[PET-OMat, by classical dynamics at 300 K] CoTcTh (Imma), temperature: 1200: linear thermal expansion coefficient at 300 K from molecular dynamics with a universal interatomic potential = 10.5 ×10⁻⁶ K⁻¹